DFT results

formula  space group  case  theory  result
LaCePt₈  P4/mmm  1:1 superlattice  LDA+SOC  average DOS within approximately ±0.4 eV of the Fermi level 1.238 states/eV per atom
TaNbRu₂Co₂Al₂  P4̄m2  1:1 superlattice  PBEsol  average DOS within approximately ±0.4 eV of the Fermi level 0.621 states/eV per atom; spin polarisation near the Fermi level 39.78 %; largest single-site spin moment (m_max) 0.801 μ_B